{"formula": "Ta solute at the Σ5 (310)[001] STGB in bcc W", "case": "substitutional (W replaced), solute loading 6.3 atoms per nm²", "xc": "DFT (r2SCAN)", "minimum Ta-W distance [angstrom]": 2.74, "minimum Ta-Ta internuclear distance [angstrom]": 3.17, "Bader charge qB of the Ta impurity [e]": 0.77, "Δδn (normal expansion, relative to clean GB) [angstrom]": 0.10}